- the gas-phase reaction Rh(MeCp)(C2H4)2 + NH3 → Rh(NH2)(C2H4)2 + MeCpH: transition-state theory on ωB97M-V//PBE0-D3(BJ) (remark: not checked against measurements; the saddle lies below the separated products; the barrier from the reactants' complex may be much higher) log10 of the rate per molecule in s⁻¹ at a co-reactant partial pressure of 100 Pa and 200 °C -16.8, log10 of the rate per molecule in s⁻¹ at a co-reactant partial pressure of 100 Pa and 300 °C -13.5, log10 of the rate per molecule in s⁻¹ at a co-reactant partial pressure of 100 Pa and 400 °C -11.2
- gas-phase reaction WH6 + H2O → WH5(OH) + H2: transition-state theory on PBE0-D3(BJ) (remark: not checked against measurements; the reactants first form a complex; the barrier from the reactants' complex may be much higher) log10 of the rate per molecule in s⁻¹ at a co-reactant partial pressure of 100 Pa and 200 °C 6.5, log10 of the rate per molecule in s⁻¹ at a co-reactant partial pressure of 100 Pa and 300 °C 5.9, log10 of the rate per molecule in s⁻¹ at a co-reactant partial pressure of 100 Pa and 400 °C 5.6
- gas-phase reaction SiH2Br2 + HF → SiHFBr2 + H2: transition-state theory on r2SCAN-D4//PBE0-D3(BJ) (remark: not checked against measurements; the barrier from the reactants' complex may be much higher) log10 of the rate per molecule in s⁻¹ at a co-reactant partial pressure of 100 Pa and 200 °C -8.7, log10 of the rate per molecule in s⁻¹ at a co-reactant partial pressure of 100 Pa and 300 °C -6.6, log10 of the rate per molecule in s⁻¹ at a co-reactant partial pressure of 100 Pa and 400 °C -5.1
- gas-phase reaction AsH2(tBu) + NH3 → AsH(tBu)(NH2) + H2: transition-state theory on ωB97M-V//PBE0-D3(BJ) (remark: not checked against measurements; the barrier from the reactants' complex may be much higher) log10 of the rate per molecule in s⁻¹ at a co-reactant partial pressure of 100 Pa and 200 °C -23.5, log10 of the rate per molecule in s⁻¹ at a co-reactant partial pressure of 100 Pa and 300 °C -19.0, log10 of the rate per molecule in s⁻¹ at a co-reactant partial pressure of 100 Pa and 400 °C -15.8